Simulation summary

formula & space group & system & method & r$_{min}$(Ni–N), charge state q = +2 [Å] & r$_{min}$(Ni–N), charge state q = +1 [Å] & r$_{min}$(Ni–N), charge state q = 0 [Å] & r$_{min}$(Ni–B), charge state q = -2 [Å] \\
\hline
h-boron nitride & No. 194 & Ni$_{i}$ center & HSE06 & 2.18 & 2.20 & 1.93 & 2.02 \\